First-principles data

PBEsol ΔSCF on r2SCAN+rVV10 geometries gives a surface Ti atom (bonded to 8 Si, and to C of the adsorbate; level with the adsorbate-free surface's top heavy atom) beside reacted octafluorocyclobutane (split into F (on Ti), C4F5 (on Ti) and 2 × F (on Si and Ti)) on bare C54-TiSi2(001) (coverage 0.64 per nm²) (remark: its lab check passed, but had no case like this; the thin slab distorts; the surface is metastable, as it has a lower form; other products may be lower) a core-level Ti 2p3/2 binding-energy shift (relative to the substrate's own line) of 0.50 eV.

r2SCAN ΔSCF on r2SCAN+rVV10 geometries predicts that a surface Ti atom (bonded to 5 N, and to C of the adsorbate; 0.2 Å above the adsorbate-free surface's top heavy atom) beside intact adsorbed tricarbonyl(1,3-cyclohexadiene)ruthenium on bare (100) face of TiN (θ = 0.86 nm⁻²) (remark: its lab check passed, but had no case like this) has a core-level Ti 2p3/2 binding-energy shift (relative to the substrate's own line) of 0.04 eV, an initial-state part of the Ti 2p3/2 shift (relative to the substrate's own line) of 0.07 eV and a final-state (screening) part of the Ti 2p3/2 shift (relative to the substrate's own line) of -0.03 eV.